DFT results

compound & symmetry & functional & result \\
\hline
C9H13NO2S & P21 & r2SCAN+rVV10 & elastic stiffness constant C44 6.2 GPa; elastic stiffness constant C55 9.0 GPa; elastic stiffness constant C66 8.1 GPa; elastic stiffness constant C15 -0.5 GPa; elastic stiffness constant C25 -0.8 GPa; elastic stiffness constant C35 5.5 GPa \\
Mg2Pd3Zn6 & P-1 & DFT-r2SCAN & average volume per atom 15 Å3/atom \\
CsTaVS5 & P-1 & r2SCAN+rVV10 & mean energy of the filled sulfur 3p states measured from the valence band edge -2.92 eV \\
Pd4InSb12 & Im-3 & r2SCAN+rVV10 & incompressibility 81 GPa \\
Ca2ZrPt3Si4 & P-4m2 & DFT-r2SCAN & minimum platinum–silicon bond distance d_min 2.43 Å; minimum zirconium–silicon bond distance d_min 2.66 Å; minimum calcium–silicon bond distance d_min 3.15 Å \\
Ca5AuSi2 & I4/mcm & DFT-r2SCAN & NN Si–Si separation 2.41 Å; minimum calcium–silicon bond distance d_min 3.07 Å; minimum calcium–gold bond distance d_min 3.25 Å \\
Na2Cu2S3 & C2/m & DFT-r2SCAN & formation energy per atom -0.7 eV per atom \\
Ag4Te2Se & C2/m & DFT-r2SCAN & electron occupation of the 4p subshell per selenium atom 4.9; occupied Se 4p band centre relative to EF -3.08 eV \\